Computed values

## TiN(111) covered by 2/3 ML O + 1/3 ML OH, both on the N sites that continue the bulk lattice, C atom (in C6H16N, which has no bond to the surface; bonded to 2 H, N and C; one of 3 alike) of reacted NEt3 (turned into C6H16N (with H from the slab, with no bond to the surface)), θ = 1.08 nm⁻²
r2SCAN+rVV10 results
remark: an idealized termination; other products may be lower
length of the C–H bond: 1.09 angstrom
length of the C–N bond: 1.50 angstrom
interatomic distance between bonded C atoms: 1.52 angstrom
perpendicular height above the outermost heavy atom of the adsorbate-free substrate: 2.9 angstrom

## hydroxylated α-cristobalite SiO₂(101) (single silanols, 4.9 OH/nm²), C atom (in C6H17HfN2; bonded to 3 H and N; 3.2 Å above the adsorbate-free surface's top heavy atom) of the adsorbed product of the step O-Hf(NEtMe)3* + H2 → O-HfH(NEtMe)2* + HNEtMe (earlier: Hf(NEtMe)4 binds at O-H and loses NEtMe as HNEtMe), θ = 0.61 nm⁻²
r2SCAN+rVV10 results
remark: the product may have lower forms
length of the C–H bond: 1.10 angstrom
length of the C–N bond: 1.45 angstrom

## clean Si(100)-p(2×2) surface with asymmetric dimers, C atom (in CH3; bonded to 3 H, and to Si of the surface) of reacted ZnMe2 (split into CH3Zn (on Si) and CH3 (on Si)), θ = 0.85 nm⁻²
r2SCAN+rVV10 results
remark: other products may be lower
length of the C–H bond: 1.09 angstrom
bond length between adsorbate C and surface Si: 1.89 angstrom
perpendicular height above the outermost heavy atom of the adsorbate-free substrate: 1.5 angstrom

## Ru(0001) slab with H adatoms in threefold fcc sites at full monolayer coverage, C atom (bonded to H and 2 N; C-N 1.32 to 1.34 Å) of intact adsorbed 1,2,4-triazole, θ = 0.99 nm⁻²
r2SCAN+rVV10 results
length of the C–H bond: 1.08 angstrom
perpendicular height above the outermost heavy atom of the adsorbate-free substrate: 4.5 angstrom

## amorphous Al₂O₃ surface with OH at an areal density of 7.2 nm⁻², C atom (bonded to 3 H and N; one of 2 alike) of intact adsorbed HNMe2, θ = 0.90 nm⁻²
r2SCAN+rVV10 results
remark: one small patch, and a learned potential made the glass; the surface is metastable, as it has a lower form
length of the C–H bond: 1.09 angstrom
length of the C–N bond: 1.48 angstrom
perpendicular height above the outermost heavy atom of the adsorbate-free substrate: 0.5 angstrom

## hydroxylated monoclinic HfO2(-111), with 2.3 terminal OH and 2.3 bridging OH per nm², C atom (in C13H17Hf; bonded to H, 2 C and Hf; one of 8 alike) of the adsorbed product of the step O-H* + Hf(MeCp)2Me(OMe) → O-Hf(MeCp)2Me* + MeOH, coverage 0.76 per nm²
r2SCAN+rVV10 results
remark: the product may have lower forms
length of the C–H bond: 1.08 angstrom
minimum C–C bond length: 1.41 angstrom
maximum bond distance r_max(C–C): 1.42 angstrom
length of the C–Hf bond: 2.53 angstrom
perpendicular height above the outermost heavy atom of the adsorbate-free substrate: 3.9 angstrom

## O(2×1)/Mo(110) with threefold-hollow adsorption at θ_O = 0.5, C atom (bonded to 3 H and C) of intact adsorbed BuOH, θ = 0.89 nm⁻²
r2SCAN+rVV10 results
length of the C–H bond: 1.09 angstrom
interatomic distance between bonded C atoms: 1.52 angstrom
perpendicular height above the outermost heavy atom of the adsorbate-free substrate: 3.3 angstrom

## clean W(110) surface, C atom (bonded to H and 2 N) of intact adsorbed 1,2,4-triazole, θ = 0.88 nm⁻²
r2SCAN+rVV10 results
length of the C–H bond: 1.08 angstrom
d_min(C–N): 1.37 angstrom
largest bond length d(C–N): 1.39 angstrom
perpendicular height above the outermost heavy atom of the adsorbate-free substrate: 2.2 angstrom

## bare a-InGaZnO₄, C atom (bonded to 3 H and C) of intact adsorbed EtSH, θ = 0.86 nm⁻²
r2SCAN+rVV10 results
remark: one small patch, and a learned potential made the glass; at best metastable, as a reacted form is lower
length of the C–H bond: 1.09 angstrom
interatomic distance between bonded C atoms: 1.51 angstrom
perpendicular height above the outermost heavy atom of the adsorbate-free substrate: 1.6 angstrom

## bare bixbyite In2O3(111), C atom (in C2H5S; bonded to 2 H, C and S) of reacted EtSH (split into C2H5S (on In) and H (on O)), coverage 0.56 per nm²
r2SCAN+rVV10 results
remark: other products may be lower
length of the C–H bond: 1.09 angstrom
interatomic distance between bonded C atoms: 1.52 angstrom
length of the C–S bond: 1.84 angstrom
perpendicular height above the outermost heavy atom of the adsorbate-free substrate: 2.3 angstrom

## beta-silicon nitride (space group P6₃/m), H-C pair (Hᵢ–C_Si), q = -3, point group C1
r²SCAN results
remark: further local modes may be missing
length of the defect's C-H bond: 1.069 angstrom
total spin moment m_spin: 0 μ_B

## clean Ir(111) surface, C atom (in C5H5Co; bonded to H, 2 C and Co; one of 5 alike) of reacted CoCp(CO)2 (split into C5H5Co (on Ir) and 2 × CO (on Ir)), θ = 0.98 nm⁻²
r2SCAN+rVV10 results
remark: other products may be lower
length of the C–H bond: 1.08 angstrom
minimum C–C bond length: 1.42 angstrom
maximum bond distance r_max(C–C): 1.43 angstrom
length of the C–Co bond: 2.05 angstrom
perpendicular height above the outermost heavy atom of the adsorbate-free substrate: 3.5 angstrom